First-principles data

A 2D sheet of Ge2S2TeSe (in-plane strain: -0.8%, biaxial) was studied in DFT (PBE), where its calculated E_gap equals 0.0 eV.
intermetallic Ag3Zn3Ga2 (space group Amm2) was studied in DFT-LDA, where its calculated E_gap equals 0.0 eV.
Within HSE06@PBE, K5NaSe3 (space group P-62m) is found to have a calculated E_gap of 2.0 eV.
Within HSE06 hybrid DFT, Ga3PAsSb (space group P3m1) (with the lattice vectors of In3PAsSb) is found to have a calculated E_gap of 0.0 eV.
GaAl4P5 (space group Imm2) (at 1.5 GPa) was studied in DFT (PBE), where its calculated E_gap equals 1.6 eV.
CrNbCN (space group P3m1) was studied in rSCAN, where its calculated E_gap equals 0.0 eV.
NbTi2VSi4 (niobium titanium vanadium silicide) (space group Pmm2) was studied in DFT (PBEsol), where its calculated E_gap equals 0.0 eV.
In2CuAgSe2S2 (space group P-4) (biaxially strained by +1.6% in the (100) plane, cell otherwise fixed) was studied in PBEsol0, where its calculated E_gap equals 1.5 eV.